Relaxed structures from a DFT study of a recoiling Se atom in WSe2; 2H polytype, bonded to 3 W, 150-atom cell at 0 K, at r2SCAN+rVV10's lattice, 47° from pointing at a bonded neighbour, on a line that passes 0.2 Å from the Se atom 3.3 Å ahead

They can include metastable forms, forms that only their symmetry keeps from distorting, and reference structures, such as a clean host or a free molecule. Many lattices were held, and may come from another functional. Learned potentials proposed many of the starting structures, and made any amorphous part.

A supercell (100 Se and 50 W atoms), relaxed in r2SCAN:
150
Lattice="6.6108 5.7251 -13.1797 1.6527 8.5876 13.1797 16.5269 0 0" pbc="T T T"
Se 8.263 6.679 -11.55
Se 11.569 6.679 -11.55
Se 14.874 6.679 -11.55
Se 18.18 6.679 -11.55
Se 21.485 6.679 -11.55
W 8.263 4.771 -9.885
W 11.568 4.771 -9.885
W 14.874 4.771 -9.885
W 18.18 4.771 -9.885
W 21.485 4.771 -9.885
W 9.915 7.634 -9.885
W 13.221 7.634 -9.885
W 16.527 7.634 -9.885
W 19.832 7.634 -9.885
W 23.137 7.634 -9.885
Se 6.611 3.817 -8.22
Se 9.916 3.817 -8.22
Se 13.222 3.817 -8.22
Se 16.527 3.817 -8.22
Se 19.832 3.817 -8.22
Se 8.263 6.679 -8.22
Se 11.569 6.679 -8.22
Se 14.874 6.679 -8.22
Se 18.18 6.679 -8.22
Se 21.485 6.679 -8.22
Se 4.958 4.771 -4.96
Se 8.263 4.771 -4.96
Se 11.569 4.771 -4.96
Se 14.874 4.771 -4.96
Se 18.18 4.771 -4.96
Se 6.611 7.633 -4.96
Se 9.916 7.634 -4.96
Se 13.221 7.633 -4.96
Se 16.527 7.633 -4.96
Se 19.832 7.633 -4.96
Se 8.263 10.496 -4.96
Se 11.569 10.496 -4.96
Se 14.874 10.496 -4.96
Se 18.18 10.496 -4.96
Se 21.485 10.496 -4.96
W 3.306 3.817 -3.295
W 6.611 3.817 -3.295
W 9.916 3.816 -3.295
W 13.222 3.816 -3.295
W 16.528 3.816 -3.295
W 4.959 6.679 -3.295
W 8.264 6.679 -3.295
W 11.569 6.679 -3.295
W 14.875 6.679 -3.295
W 18.18 6.679 -3.295
W 6.611 9.542 -3.295
W 9.916 9.542 -3.295
W 13.222 9.542 -3.295
W 16.528 9.542 -3.295
W 19.833 9.542 -3.295
Se 3.305 1.909 -1.63
Se 6.611 1.909 -1.63
Se 9.916 1.908 -1.63
Se 13.221 1.908 -1.63
Se 16.527 1.908 -1.63
Se 4.958 4.771 -1.63
Se 8.263 4.771 -1.63
Se 11.569 4.771 -1.63
Se 14.874 4.771 -1.63
Se 18.18 4.771 -1.63
Se 6.611 7.634 -1.63
Se 9.916 7.634 -1.63
Se 13.221 7.634 -1.63
Se 16.527 7.633 -1.63
Se 19.832 7.634 -1.63
Se 8.263 10.496 -1.63
Se 11.569 10.496 -1.63
Se 14.874 10.496 -1.63
Se 18.18 10.496 -1.63
Se 21.485 10.496 -1.63
Se 3.305 3.817 1.63
Se 6.611 3.817 1.63
Se 9.916 3.817 1.63
Se 13.222 3.817 1.63
Se 16.527 3.817 1.63
Se 4.958 6.679 1.63
Se 8.264 6.679 1.63
Se 11.569 6.679 1.63
Se 14.874 6.679 1.63
Se 18.18 6.679 1.63
Se 6.611 9.542 1.63
Se 9.916 9.542 1.63
Se 13.222 9.542 1.63
Se 16.527 9.542 1.63
Se 19.832 9.542 1.63
Se 8.263 12.404 1.63
Se 11.569 12.404 1.63
Se 14.874 12.404 1.63
Se 18.18 12.404 1.63
Se 21.485 12.404 1.63
W 4.957 4.771 3.295
W 8.263 4.771 3.295
W 11.569 4.771 3.295
W 14.874 4.771 3.295
W 18.179 4.771 3.295
W 6.61 7.634 3.295
W 9.916 7.634 3.295
W 13.221 7.633 3.295
W 16.527 7.633 3.295
W 19.832 7.634 3.295
W 8.263 10.496 3.295
W 11.568 10.496 3.295
W 14.874 10.496 3.295
W 18.179 10.496 3.295
W 21.485 10.496 3.295
Se 3.305 3.817 4.96
Se 6.611 3.817 4.96
Se 9.916 3.817 4.96
Se 13.222 3.817 4.96
Se 16.527 3.817 4.96
Se 4.958 6.679 4.96
Se 8.263 6.679 4.96
Se 11.569 6.679 4.96
Se 14.874 6.679 4.96
Se 18.18 6.679 4.96
Se 6.611 9.542 4.96
Se 9.916 9.542 4.96
Se 13.222 9.542 4.96
Se 16.527 9.542 4.96
Se 19.832 9.542 4.96
Se 3.305 7.633 8.22
Se 6.611 7.634 8.22
Se 9.916 7.634 8.22
Se 13.222 7.633 8.22
Se 16.527 7.633 8.22
Se 4.958 10.496 8.22
Se 8.263 10.496 8.22
Se 11.569 10.496 8.22
Se 14.874 10.496 8.22
Se 18.18 10.496 8.22
W 1.653 6.679 9.884
W 4.958 6.679 9.884
W 8.264 6.679 9.884
W 11.569 6.679 9.885
W 14.875 6.679 9.885
W 3.306 9.542 9.885
W 6.611 9.542 9.884
W 9.916 9.542 9.885
W 13.222 9.541 9.885
W 16.527 9.541 9.885
Se 3.305 7.634 11.55
Se 6.611 7.634 11.55
Se 9.916 7.634 11.55
Se 13.221 7.634 11.55
Se 16.527 7.634 11.55

A supercell after a recoil (100 Se and 50 W atoms), relaxed in r2SCAN:
150
Lattice="6.6108 5.7251 -13.1797 1.6527 8.5876 13.1797 16.5269 0 0" pbc="T T T"
Se 8.263 6.673 -11.429
Se 11.576 6.669 -11.43
Se 14.879 6.669 -11.429
Se 18.189 6.673 -11.427
Se 21.489 6.672 -11.415
W 8.275 4.774 -9.761
W 11.572 4.762 -9.766
W 14.879 4.762 -9.765
W 18.178 4.774 -9.759
W 9.914 7.615 -9.763
W 13.227 7.614 -9.759
W 16.539 7.614 -9.76
W 19.836 7.625 -9.755
W 23.142 7.625 -9.756
W 21.489 4.771 -9.742
Se 9.929 3.814 -8.096
Se 13.226 3.808 -8.102
Se 16.522 3.813 -8.096
Se 6.641 3.863 -8.075
Se 19.812 3.862 -8.074
Se 8.27 6.672 -8.094
Se 11.573 6.661 -8.098
Se 14.878 6.66 -8.097
Se 18.183 6.671 -8.091
Se 21.49 6.681 -8.087
Se 4.962 4.774 -4.796
Se 8.266 4.775 -4.796
Se 11.568 4.771 -4.8
Se 14.876 4.769 -4.804
Se 18.182 4.773 -4.798
Se 6.613 7.631 -4.801
Se 9.914 7.63 -4.796
Se 13.222 7.632 -4.796
Se 16.532 7.627 -4.799
Se 19.837 7.633 -4.798
Se 8.262 10.49 -4.797
Se 11.564 10.477 -4.794
Se 14.882 10.477 -4.796
Se 18.188 10.491 -4.798
Se 21.488 10.491 -4.798
W 3.307 3.822 -3.13
W 6.616 3.823 -3.128
W 9.916 3.819 -3.132
W 13.224 3.815 -3.138
W 16.529 3.817 -3.137
W 4.961 6.681 -3.131
W 8.263 6.68 -3.13
W 11.566 6.678 -3.132
W 14.877 6.675 -3.136
W 18.186 6.68 -3.133
W 6.611 9.537 -3.132
W 9.914 9.535 -3.129
W 13.224 9.544 -3.128
W 16.532 9.535 -3.134
W 19.838 9.538 -3.132
Se 3.306 1.915 -1.461
Se 6.616 1.917 -1.458
Se 9.921 1.908 -1.471
Se 13.225 1.909 -1.472
Se 16.527 1.908 -1.473
Se 4.96 4.778 -1.462
Se 8.267 4.777 -1.461
Se 11.572 4.769 -1.471
Se 14.875 4.767 -1.472
Se 18.179 4.773 -1.469
Se 6.611 7.635 -1.46
Se 9.913 7.629 -1.461
Se 13.223 7.63 -1.471
Se 16.53 7.628 -1.47
Se 19.838 7.632 -1.463
Se 8.259 10.491 -1.463
Se 11.565 10.489 -1.461
Se 14.883 10.488 -1.462
Se 18.184 10.492 -1.469
Se 21.49 10.491 -1.463
Se 9.911 13.353 -1.463
Se 16.538 13.354 -1.461
Se 3.303 3.804 1.755
Se 6.619 3.821 1.771
Se 9.928 3.804 1.761
Se 13.226 3.808 1.765
Se 16.53 3.808 1.764
Se 11.578 6.668 1.763
Se 14.879 6.666 1.752
Se 18.177 6.668 1.756
Se 9.903 9.524 1.778
Se 13.224 9.534 1.751
Se 16.533 9.535 1.751
Se 19.852 9.53 1.773
Se 8.267 12.401 1.764
Se 11.575 12.393 1.751
Se 14.879 12.395 1.751
Se 18.184 12.395 1.751
Se 21.489 12.404 1.763
Se 5.029 6.709 1.94
Se 8.182 6.716 1.97
Se 6.613 9.437 1.973
W 4.939 4.692 3.423
W 8.294 4.697 3.43
W 11.58 4.759 3.437
W 14.879 4.763 3.424
W 18.179 4.76 3.433
W 9.988 7.634 3.435
W 13.239 7.625 3.42
W 16.52 7.624 3.419
W 19.765 7.637 3.425
W 8.309 10.542 3.436
W 11.581 10.492 3.423
W 14.878 10.487 3.414
W 18.175 10.494 3.422
W 21.449 10.544 3.433
Se 3.28 3.764 5.1
Se 6.615 3.777 5.098
Se 9.953 3.761 5.104
Se 13.234 3.804 5.093
Se 16.526 3.805 5.09
Se 11.632 6.666 5.105
Se 14.88 6.672 5.087
Se 18.13 6.666 5.102
Se 9.948 9.549 5.103
Se 13.235 9.539 5.084
Se 16.523 9.538 5.083
Se 19.811 9.548 5.098
Se 4.695 6.515 5.258
Se 8.554 6.505 5.295
Se 6.617 9.872 5.304
W 6.62 7.631 5.95
Se 3.291 7.633 8.384
Se 6.618 7.634 8.421
Se 9.936 7.636 8.384
Se 13.23 7.631 8.381
Se 16.526 7.63 8.381
Se 4.95 10.509 8.386
Se 8.278 10.511 8.387
Se 11.57 10.495 8.385
Se 14.876 10.495 8.376
Se 18.183 10.494 8.381
W 1.65 6.675 10.048
W 4.927 6.657 10.046
W 8.303 6.657 10.046
W 11.577 6.678 10.046
W 14.877 6.673 10.047
W 13.227 9.54 10.044
W 16.528 9.54 10.043
W 6.615 9.582 10.049
W 3.311 9.538 10.051
W 9.915 9.538 10.053
Se 6.615 7.631 11.673
Se 13.228 7.632 11.71
Se 16.526 7.632 11.71
